Simulation summary

At the DFT (PBEsol) level, trigonal Ga2InAs2Sb (P3m1) (remark: doubtful) shows a N(E) within ~0.4 eV of EF of 0.048 states/eV per atom.
According to LAK, monoclinic TiZrH4 (C2/m) (remark: doubtful: the average over energy may be far from the value at the Fermi level itself, and can even change the other way) has a N(E) within ~0.4 eV of EF of 0.316 states/eV per atom.
According to DFT (PBE), Al substituting for Si in Si2N2O (Cmc21) (1 in 12) has a calculated widest gap in the density of states around EF of 4.796 eV and a calculated energy separation between the highest filled and lowest empty states of 0.000 eV.
According to DFT (PBE), the neutral C vacancy (next to 3 Nb and 3 Ta) in trigonal NbTa2C3 (P-3m1) (24-atom host supercell) has a N(E) within ~0.4 eV of EF of 0.356 states/eV per atom.
At the r2SCAN+rVV10 level, TaSn2S5Se (Cm) shows an atomic volume of 23.4 Å^3/atom.
At the PET-OMat-S (machine-learned potential) level, substitutional In on the Ag site in trigonal Ag2Li (P-3m1) (sublattice concentration 1/18) shows a substitution energy of -0.26 eV.
Measurements on SrSe (Fm-3m) find a static permittivity of 8.5. At the DFT (PBEsol) level, rock-salt SrSe (Fm-3m) shows a static k value of 11.5.
According to BLYP+D3, hexagonal Mg2Rb2Br3I3 (P-6m2) has an atomic volume of 37.5 Å^3/atom.
At the DFT (PBE) level, substitutional Ag on the Pt site in orthorhombic PtSi (6.25% Ag substitution) shows a N(E) within ~0.4 eV of EF of 0.270 states/eV per atom.
At the r2SCAN+D3(BJ) level, the (010) surface plane of orthorhombic Cd3MgO4 (Amm2) (8.7 Å thick film) shows an EA of 5.39 eV.
At the DFT (PBEsol) level, orthorhombic Al8Cu2PtIr (C222) shows a N(E) within ~0.4 eV of EF of 0.394 states/eV per atom.
According to DFT (PBE), the (110) surface plane of orthorhombic Si2CGe (Pmc21) (12.0 Å thick film) has a ⟨dNN⟩ of 2.001 angstrom, a film thickness measured between the outermost atomic centers of 10.54 angstrom and a min. internuclear distance of 1.797 angstrom.
At the SevenNet-l3i5 (machine-learned potential) level, rhombohedral perovskite GaLaO3 shows an E_form of -2.68 eV/atom.
Experiment gives SiO2 (amorphous) an ionisation energy of 9.4 eV. According to r2SCAN+rVV10, the (110) surface plane of orthorhombic tridymite (SiO2) (C2221) (13.1 Å thick film) has an IP of 6.75 eV.
According to DFT (PBE), substitutional As on the Te site (next to 3 In and 3 Sb) in a sheet of InSbTe3 (sublattice concentration 1/12) has an E_vac − EF of 5.03 eV.
At the MACE-MPA-0 (machine-learned potential) level, Ti3Ta2Ru5 (P2/m) shows a Hill-averaged shear modulus GH of 63.91 GPa, a modulus of elasticity (Hill average) of 175.2 GPa, a highest zone-center phonon frequency of the computed cell of 288.6 cm^-1, a VRH Poisson's ratio of 0.371, a longitudinal wave speed cL in a polycrystal of 5.278 km/s and a vt (polycrystal) of 2.392 km/s.
At the PBE0 level, cubic Cd3ZnSe4 (P-43m) shows a calculated energy gap of 2.06 eV.
At the SCAN level, SnGeO4 (P21/c) (remark: doubtful: it includes the strain energy of another functional's geometry) shows an E_form of -1.86 eV/atom.
At the HSE06@PBE level, the (010) surface plane of orthorhombic HfSiO4 (Cmmm) (9.8 Å thick film) shows a calculated Eg (direct) of 3.057 eV.
At the PBEsol+D3(BJ) level, a neutral Ga-on-As antisite defect (site 2 of 6) in trigonal Al2GaIn3As6 (P3m1) (36-atom host supercell) (remark: doubtful: the moment doesn't fit the electron count, so bands are partly filled on this k-mesh) shows a net magnetic moment of the simulation cell (spin only) of 0.556 μ_B and a maximum atom-resolved spin moment of 0.060 μ_B.
According to DFT (PBEsol), substitutional Cd on the Al site (next to 7 Al and 5 Ni) in monoclinic Al5Ni3 (C2/m) (sublattice concentration 1/20) has a N(E) within ~0.4 eV of EF of 0.410 states/eV per atom.
At the DFT (PBE) level, a neutral As-on-Ga antisite defect (site 3 of 3) in orthorhombic AlGa3As2Sb2 (Pmm2) (32-atom host supercell) shows an average outward breathing displacement of the defect's nearest neighbours of 0.099 angstrom and a maximum displacement of a host atom from its unrelaxed position of 0.142 angstrom.
According to DFT (PBE), the (11-20) surface plane of hexagonal AgPt (P-6m2) (5.6 Å thick film) has a ⟨dNN⟩ of 2.691 angstrom, a film thickness measured between the outermost atomic centers of 4.390 angstrom and a min. internuclear distance of 2.572 angstrom.
According to PET-OMat-S (machine-learned potential), the (11-20) surface plane of trigonal AlGaP2 (P3m1) (5.7 Å thick film) has a surface energy of 0.77 J m⁻².
According to SCAN, the (100) surface plane of orthorhombic AlGa2P3 (Imm2) (5.8 Å thick film) (remark: doubtful: it includes the strain energy of another functional's geometry) has a surface energy of 1.03 J m⁻².
At the DFT (PBE) level, the neutral Sn vacancy in AuCu3-type Sn3La (La-rich environment, 32 atoms per supercell) (remark: doubtful: it includes the strain energy of another functional's geometry) shows a defect formation enthalpy ΔHf of -0.40 eV.
At the DFT (LDA) level, the (010) surface plane of orthorhombic AgAu2 (Immm) (10.2 Å thick film) (remark: doubtful: it includes the strain energy of another functional's geometry) shows a surface energy of 1.36 J m⁻².
According to DFT (r2SCAN), orthorhombic WTaN2 (Pmm2) has an a of 2.876 angstrom, a length of lattice vector b of 2.900 angstrom and a c of 5.017 angstrom.
According to PBE+D3(BJ), monoclinic ZrHfS2Te2 (Pm) has an E_form of -1.26 eV/atom.
At the DFT (PBE) level, the (11-20) surface plane of rhombohedral CaGeSi (R3m) (3.9 Å thick film) (remark: doubtful: the gap is so narrow that the bands may be crossed or inverted) shows a calculated energy gap of 0.13 eV.
According to DFT (PBE), the (100) surface plane of E-phase NiTiSi (9.1 Å thick film) has a N(E) within ~0.2 eV of EF of 0.649 states/eV per atom.
According to DFT (PBEsol), the neutral Hf vacancy (site 3 of 4) in monoclinic ZrHf4N5 (Cm) (30-atom host supercell) has a N(E) within ~0.4 eV of EF of 0.303 states/eV per atom.